{"formula": "LiAlW2Si3N8", "sg": "Pm", "xc": "r2SCAN meta-GGA", "magnetic moment [μB/atom]": 0.0}
{"formula": "monoclinic CaTiGeO₅", "sg": "#15", "xc": "HSE06+D3", "magnetic moment [μB/atom]": 0.0}
{"formula": "tetragonal HfNb₂VC₃N", "sg": "#123", "xc": "r2SCAN meta-GGA", "magnetic moment [μB/atom]": 0.0}
{"formula": "Cs4FeRuO6", "sg": "C2", "xc": "r2SCAN+U", "remark": "the magnetic order is undecided", "magnetic moment [μB/atom]": 0.3}
{"formula": "monoclinic BaSbF", "sg": "#11", "xc": "r2SCAN meta-GGA", "magnetic moment [μB/atom]": 0.0}
{"formula": "simple cubic barium bismuth oxide", "xc": "r2SCAN+rVV10", "magnetic moment [μB/atom]": 0.0}
{"formula": "cubic calcium polonide", "sg": "#225", "xc": "HSE06 hybrid DFT", "magnetic moment [μB/atom]": 0.0}
{"formula": "monoclinic ZnSc₈Hf₆N₁₅", "sg": "#12", "xc": "DFT (PBEsol)", "magnetic moment [μB/atom]": 0.0}
{"formula": "rhombohedral YSc(BO₃)₂", "sg": "#148", "xc": "r2SCAN meta-GGA", "magnetic moment [μB/atom]": 0.0}
{"formula": "CaRhIr", "sg": "P4122", "xc": "r2SCAN meta-GGA", "magnetic moment [μB/atom]": 0.2}
{"formula": "orthorhombic CuAsTeSe", "sg": "#62", "xc": "HSE06+D3", "magnetic moment [μB/atom]": 0.0}
{"formula": "rhombohedral Ag₂Sn₂Te₃", "sg": "#166", "xc": "r2SCAN+rVV10", "magnetic moment [μB/atom]": 0.0}
{"formula": "rhombohedral Tl₆UO₁₂", "sg": "#148", "xc": "r2SCAN meta-GGA", "magnetic moment [μB/atom]": 0.0}
{"formula": "triclinic RbZrF₅", "sg": "#2", "xc": "PBE0", "magnetic moment [μB/atom]": 0.0}
{"formula": "rhombohedral Ca₂In₂N", "sg": "#166", "xc": "r2SCAN+rVV10", "magnetic moment [μB/atom]": 0.0}
{"formula": "CaN4", "sg": "Pnma", "xc": "r2SCAN meta-GGA", "magnetic moment [μB/atom]": 0.0}
{"formula": "Ba2NiUO6", "sg": "Fm-3m", "xc": "r2SCAN+U", "remark": "the magnetic order is undecided", "magnetic moment [μB/atom]": 0.2}
{"formula": "Sc6Sb2SeBr6", "sg": "P-31m", "xc": "r2SCAN meta-GGA", "magnetic moment [μB/atom]": 0.0}
{"formula": "cubic Sr₂MgSnO₆", "sg": "#225", "xc": "r2SCAN meta-GGA", "magnetic moment [μB/atom]": 0.2}
{"formula": "Y3InTe6", "sg": "I41/amd", "xc": "r2SCAN meta-GGA", "magnetic moment [μB/atom]": 0.0}
{"formula": "orthorhombic BiMnHfO₅", "sg": "#55", "xc": "r2SCAN+U", "magnetic moment [μB/atom]": 0.0}
{"formula": "PtInTe", "sg": "Pbca", "xc": "r2SCAN+rVV10", "magnetic moment [μB/atom]": 0.0}
{"formula": "cubic Ta₃Ru", "sg": "#225", "xc": "r2SCAN meta-GGA", "magnetic moment [μB/atom]": 0.0}
{"formula": "monoclinic diselenium pentoxide", "sg": "#14", "xc": "HSE06+D3", "magnetic moment [μB/atom]": 0.0}
{"formula": "Ni3Sn-type Mn₃Sn", "xc": "r2SCAN meta-GGA", "magnetic moment [μB/atom]": 0.0}
{"formula": "tungsten aluminium boride MAB phase", "xc": "r2SCAN+rVV10", "magnetic moment [μB/atom]": 0.0}
{"formula": "NbMo2Al", "sg": "Cmmm", "xc": "r2SCAN meta-GGA", "magnetic moment [μB/atom]": 0.0}
{"formula": "monoclinic TlBi", "sg": "#11", "xc": "r2SCAN meta-GGA", "magnetic moment [μB/atom]": 0.0}
{"formula": "hexagonal vanadium(II) sulfide", "sg": "#194", "xc": "r2SCAN+rVV10", "magnetic moment [μB/atom]": 0.0}
{"formula": "orthorhombic Li₇Mn₄As₆", "sg": "#25", "xc": "r2SCAN meta-GGA", "magnetic moment [μB/atom]": 1.0}
{"formula": "orthorhombic Cs₂NaCdBiTe", "sg": "#26", "xc": "r2SCAN+rVV10", "magnetic moment [μB/atom]": 0.0}
{"formula": "triclinic Ba₃NbO₆", "sg": "#1", "xc": "r2SCAN meta-GGA", "remark": "the magnetic order is undecided", "magnetic moment [μB/atom]": 0.1}